Calculated properties

According to r2SCAN meta-GGA, CaZr5O11 (space group Cmcm) has a formation energy of -3.62 eV/atom. According to r2SCAN+DMFT at 600 K with a fixed double counting, ThZr2Co9 (space group R-3m) has a resistivity's change with a tenth of the assumed scattering rate of 62 %. At the r2SCAN with the coupling to phonons level, ScNiGe (space group Pnma) shows a Sommerfeld coefficient γ in r2SCAN, with any correction for spin-orbit coupling of 4.27 mJ/(mol K²). According to r2SCAN meta-GGA, C15 CaPd2 (space group Fd-3m) has a formation energy of -0.72 eV/atom. At the Meep, on r2SCAN level, orthorhombic Mn2Co (space group Cmcm) shows a contrast of the mask's dense lines of 93.1 % and a mask's difference in best focus between two pitches of 13.1 nm. According to Boltzmann equation in r2SCAN, with In's mass set to 40, tetragonal Pd2InO4 (space group I41/a) (temperature: 300, mass of: In, mass: 40.0) (remark: without scattering by electrons; metallic, and in good metals electrons carry most of the heat; the lattice part leaves out scattering by electrons, so may be too high) has a mean lattice thermal conductivity at 300 K by the Boltzmann equation in r2SCAN, with one element's mass changed of 8.37 W/(m K), a lattice thermal conductivity in its best direction at 300 K by the Boltzmann equation in r2SCAN, with one element's mass changed of 9.54 W/(m K), a lattice thermal conductivity in its worst direction at 300 K by the Boltzmann equation in r2SCAN, with one element's mass changed of 6.03 W/(m K), a ratio of the best direction's lattice thermal conductivity to the worst's at 300 K by the Boltzmann equation in r2SCAN, with one element's mass changed of 1.58, a mean lattice thermal conductivity with one isotope of each element at 300 K by the Boltzmann equation in r2SCAN, with one element's mass changed of 8.51 W/(m K) and a lattice thermal conductivity along a at 300 K by the Boltzmann equation in r2SCAN, with one element's mass changed of 9.54 W/(m K). At the HSE06 hybrid DFT level, monoclinic TlThF5 (space group P21/c) shows a theoretical least direct gap of 5.91 eV. At the r2SCAN with independent particles and HSE06's gap, at long wavelengths level, trigonal Mg3Nb6O11 (space group P-3m1) shows a long-wave birefringence by independent particles of 0.176 and a long-wave refractive index by independent particles of 2.78. At the r2SCAN meta-GGA level, the (20-21) face of hexagonal HfCoGa (space group P-62m) shows a surface energy of 2.13 J/m2. According to phonons at Γ and the response to a field (r2SCAN), chalcopyrite AgGaSe2 (space group I-42d) has a static permittivity, as AMSET was given it of 10.6 and a polar phonon's effective energy of 25 meV. According to r2SCAN with independent particles and HSE06's gap, tetragonal Rb3Nb(O2)4 (space group I-42m) (gap: HSE06, wavelength: 589, thickness: 500) has a spread of the onset of absorption between polarisations of 0.13 eV, an absorption coefficient at 589 nm of 0.00 per μm, a limiting solar efficiency of a film 500 nm thick of 0.0 %, an electronic permittivity by independent particles of 2.86 and a Abbe number of 48.0. At the DD-r2SCANH with spin-orbit coupling level, tetragonal AgMg2InTe4 (space group I-42m) shows an excess of the least direct gap over the band gap by DD-r2SCANH of 0.00 eV. According to r2SCAN meta-GGA, svabite (Ca5(AsO4)3F) has a formation energy of -2.65 eV/atom. At the r2SCAN+rVV10 level, Bi2SnO5 (space group Pnma) shows a theoretical band gap of 1.68 eV. According to ensemble Monte Carlo (on r2SCAN's valleys corrected by HSE06), cubic MgZn7Se8 (space group F-43m) has a mean velocity of electrons over their first 50 nm at 100 kV/cm of 3.19 10⁷ cm/s and a drift velocity of electrons at 100 kV/cm of 1.01 10⁷ cm/s. According to r2SCAN meta-GGA, YAlO3 (space group Pnma) has a lattice thermal conductivity along a at 300 K by the Boltzmann equation in r2SCAN of 9.74 W/(m K), a lattice thermal conductivity along b at 300 K by the Boltzmann equation in r2SCAN of 12.29 W/(m K), a lattice thermal conductivity along c at 300 K by the Boltzmann equation in r2SCAN of 11.84 W/(m K), a free path beyond which half of the heat is carried at 300 K by the Boltzmann equation in r2SCAN of 79.8 nm, a mean lattice thermal conductivity with one isotope of each element at 300 K by the Boltzmann equation in r2SCAN of 11.32 W/(m K) and a share of the heat-carrying phonons' scattering that is by four-phonon collisions at 300 K by the Boltzmann equation in r2SCAN of 3.3 %. When it is measured, the thermal conductivity is 11 W/(m K) (orthorhombic, single crystal, 300 K, undoped). According to r2SCAN meta-GGA, cubic Mo2Fe21C6 (space group Fm-3m) has a formation energy of 0.14 eV/atom. At the HSE06 hybrid DFT level, Mg2Sn2AsP3 (space group C2) (temperature: 300) shows a lattice thermal conductivity along c at 300 K by the Boltzmann equation in HSE06 of 15.05 W/(m K). According to r2SCAN meta-GGA, the (001) surface of Ca2AlO4 (space group I4/mmm) has a work function of 4.84 eV. At the r2SCAN meta-GGA level, the (001) face of tetragonal SmCuIn2 (space group I4/mmm) shows a surface energy of 0.91 J/m2. At the r2SCAN+rVV10 level, cubic SnGe (space group F-43m) shows a density of 5.59 g/cm³, an energy above competing phases of 29 meV/atom, a cohesive energy of 3.73 eV/atom and a states at Fermi level of 0.00 per eV per atom. At the r2SCAN meta-GGA level, orthorhombic Tb3Co2Ge7 (space group Cmmm) (remark: 4f moments left out) shows a magnetic moment of 0.00 μB/atom. According to r2SCAN+rVV10, cubic MgCd3Te4 (space group P-43m) has a theoretical least direct gap of 1.63 eV. At the r2SCAN+DMFT at 600 K with a fixed double counting level, C14 Laves phase NbFe2 shows a resistivity's change with a tenth of the assumed scattering rate of 43 % and a paramagnet's electronic thermal conductivity at 600 K by DMFT of 19.7 W/(m K).